First-principles data

Calculations on PdAuSn8 in C222 (+1% biaxial strain in the (001) plane) with PBEsol yield a ⟨σ∥⟩ (tension positive) of 1.011 GPa. Calculations on SnTi in P-3m1, no. 164 with MS2 yield a DOS within ~0.2 eV of EF of 0.827 states/eV per atom, an average vF of 2.984 10⁵ m/s, a spin polarisation in the vicinity of the Fermi level of -29.28 % and a highest spin moment of any atom of 1.055 μB. Calculations on Ti2CN in R-3m, no. 166 (with the lattice vectors of Zr2CN) with PBE yield a computed E_gap of 0.00 eV. Calculations on CaSrC2O6 in Pmc21, no. 26 (biaxially strained by +2.25% in the (001) plane, cell otherwise fixed) with r²SCAN+D4 yield a computed E_gap of 5.35 eV. Calculations on Ba2SI2 in Ibam, no. 72 with PBE (remark: doubtful) yield a harmonic mean of the directional hole effective masses of 2.708 m_e. With SevenNet-l3i5 (machine-learned potential), we obtain for Pt3NiGeSi3 in Pm (at 8 GPa) a volume of 14.3 Å³ per atom. Calculations on W3MoTe8 in P-6m2 (+3% biaxial strain in the (0001) plane) with rev-vdW-DF2 yield a unit-cell parameter a of 3.641 angstrom, a lattice parameter c of 27.78 angstrom, a density of 8.684 g/cm³, an average distance from each atom to its closest neighbor of 2.756 angstrom, a smallest first-neighbour distance of tellurium of 2.753 angstrom and a maximum first-shell bond length around tellurium of 2.756 angstrom. Calculations on ordered Ga1.5Al0.5O3 in R3, no. 146 (uniaxially strained by +3.6% along [11-20], zero transverse strain) with PBEsol yield a strain energy per atom of 13.91 meV atom⁻¹ and an axial stress under uniaxial loading (tensile positive) of 13.14 GPa.